DFT results

Si (silicon), gallium–boron complex (GaSi–BSi), overall spin moment 1 μB when the defect charge is -1, 0 μB when it is -2
functional: HISS + one-dimensional multiphonon theory with HSE06 coupling
remark: the pair isn't bound at some charges; other routes probably dominate; such values missed their lab check badly, and real capture can be far faster
direct multiphonon-emission cross section for conduction-band electron capture at 300 K, q = -1: 3.5e-19 cm²

4H-silicon carbide [P6₃mc, No. 186], chlorine–beryllium complex (ClC–BeSi), on a hexagonal C lattice site and a quasi-cubic Si lattice site, total spin moment 1 μB in the 0 charge state and 0 μB in the -1 charge state
functional: r2SCAN + one-dimensional multiphonon theory with HSE06 coupling
remark: depends on the cell's size; such values missed their lab check badly, and real capture can be far faster
direct multiphonon-emission cross section for conduction-band electron capture at 300 K, q = 0: 6e-15 cm²

bixbyite indium oxide, mercury-for-indium substitution (HgIn), In site surrounded by 6 O atoms averaging 2.19 Å away, m_tot(q = +1) = 0 μB, m_tot(q = 0) = 1 μB
functional: HISS + one-dimensional multiphonon theory with HSE06 coupling
remark: a lower electronic state was found; the host also self-traps holes; such values missed their lab check badly, and real capture can be far faster
hole capture cross section by direct multiphonon emission at 300 K for the defect in charge state 0: 2.3e-15 cm²

monoclinic HfO2 [P21/c], C on O's site next to a vacancy of O, on the O site with 4 Hf neighbours at a mean 2.20 Å and the O site with 3 Hf neighbours at a mean 2.08 Å, net spin 0 μB at charge +2 and 1 μB at charge +1, in a metastable form at charge +1
functional: HSE06 + one-dimensional multiphonon theory
remark: it has rearranged away from the named sites; one charge is never the lowest (negative U); one vibration describes it poorly; from an extrapolated curve; near or past the s-wave limit, so it only shows fast capture; such values missed their lab check badly, and real capture can be far faster
direct multiphonon-emission cross section for conduction-band electron capture at 300 K, q = +2: 2.9e-13 cm²
direct multiphonon-emission cross section for conduction-band electron capture at 150 K, q = +2: 5.7e-13 cm²
direct multiphonon-emission cross section for conduction-band electron capture at 450 K, q = +2: 1.9e-13 cm²
electron trapping coefficient at 300 K via direct multiphonon emission, trap charge state +2 prior to capture: 2.7e-06 cm³/s
thermal activation energy of σn near 300 K, electron capture at q = +2: -0.03 eV